First-principles data

With HSE06 on r2SCAN geometries, we obtain for an O atom (bonded to 2 In and 1 Zn; to 2 In and 2 Zn without the defect; 3.71 Å from the defect) at interstitial H (charge -1; as a hydroxyl; nearest metals In at 2.5 Å, In at 2.6 Å, In at 2.6 Å, In at 2.7 Å and Zn at 3.4 Å) in amorphous multicomponent oxide with In, Ga and Zn cations in a mole ratio of 5:1:3 (remark: such values missed their lab check; a learned potential made the glass; it may ionize in a larger cell; metals trap two of the electrons, and in HSE06 such forms are almost never as stable as charge +1; includes a lasting rearrangement of the glass) a quadrupole coupling C_Q of ¹⁷O of 3.87 MHz.

With RPBE//rev-vdW-DF2, we obtain for the ring opening of adsorbed cyclo[SiSiSi] to adsorbed SiSiSi on Mo(321) (remark: an adsorbate's atoms are at most weakly bonded to each other; the saddle has no imaginary mode on a rigid slab) an activation barrier from the adsorbed reactant of 0.14 eV.

Calculations on the reaction Si-H* + BuSH → Si-SBu* + H2 (BuSH = butanethiol) on Si(100)-(2×1), with one H on each dimer atom (1.18 nm² cell, gas at 10 Pa) with transition-state theory on ωB97M-V//r2SCAN+rVV10 (remark: r2SCAN+rVV10 missed its lab check on sticking probabilities; with estimated vibrations) yield a log10 of the rate constant of the reaction from the adsorbed state in s⁻¹ (250 °C) of -6.4.

Calculations on an O atom (bonded to 1 In, 1 Ga and 1 Zn; 3.84 Å from the defect) at interstitial H (charge -1; as H on metal; nearest metals In at 1.8 Å, Zn at 2.0 Å, Zn at 2.4 Å, Zn at 2.5 Å and In at 3.2 Å) in reduced-density amorphous InGaZnO4 (ρ = 5.24 g cm⁻³) with HSE06 on r2SCAN geometries (remark: such values missed their lab check; a learned potential made the glass; usually not the lowest form at this charge) yield a quadrupole coupling C_Q of ¹⁷O of 4.97 MHz.

With r2SCAN+rVV10, we obtain for a surface Zr atom (bonded to 6 O and H, and to Si of the adsorbate; 1.3 Å below the adsorbate-free surface's top heavy atom) beside reacted Si2H6 (split into SiH3 (on O) and SiH3 (on Zr)) on pristine (-111) facet of m-ZrO2 (coverage 0.75 per nm²) (remark: other products may be lower) a shortest bond length Zr-O of 2.07 Å, a longest bond length Zr-O of 2.19 Å, a bond length Zr-H of 2.19 Å and a bond length Zr-Si (to the adsorbate) of 3.20 Å.

With HSE06-D3//r2SCAN+rVV10, we obtain for GaMe3 adsorbed on bare monoclinic HfO2(-111) (coverage 0.76 per nm², intact) (remark: not checked against measurements) an adsorption energy (negative if bound) of -1.68 eV.

Calculations on the reaction O-H* + BBr3 → O-BBr2* + HBr (first ligand exchange) on hydroxylated α-cristobalite SiO2(101) with 4.9 single silanols per nm² (1.63 nm² cell) with ωB97M-V//r2SCAN+rVV10 (remark: not checked against measurements) yield an adsorption energy before reaction (negative if bound) of -0.86 eV, a reaction energy (from the separated reactants to the separated products) of -0.80 eV, a reaction energy (from the separated reactants to the separated products, at the best site found) of -0.87 eV, a reaction energy (from the separated reactants to the adsorbed products, before desorption) of -1.19 eV and a desorption energy of the gaseous product of 0.39 eV.

Calculations on ReYB4 [Pbam] (r2SCAN structure, axes c < a < b) with HSE06 + Boltzmann transport with a constant relaxation time (remark: the same calculation in r2SCAN missed its lab check on Hall coefficients for a constant mean free path; the mean Hall coefficient's sign depends on the scattering that is assumed) yield an ordinary weak-field Hall coefficient at 295 K (negative if electron-like) (field along a) of -1.77 ×10⁻¹⁰ m³/C, an ordinary weak-field Hall coefficient at 295 K (negative if electron-like) (field along b) of 4.82 ×10⁻¹⁰ m³/C, an ordinary weak-field Hall coefficient at 295 K (negative if electron-like) (field along c) of -2.12 ×10⁻¹⁰ m³/C and an ordinary weak-field Hall coefficient at 295 K (negative if electron-like) (averaged over directions) of 0.309 ×10⁻¹⁰ m³/C.